DFT results

* amorphous indium zinc oxide with an atomic In:Zn ratio of 1:5, 12 In atoms, pristine, quenched model 4: r²SCAN with semicore states (remark: such values missed their lab check, which had only other elements; a learned potential made the glass) ¹¹⁵In C_Q magnitude averaged over all sites 187 MHz, mean absolute ¹¹⁵In C_Q of the 10 InO5 sites 202 MHz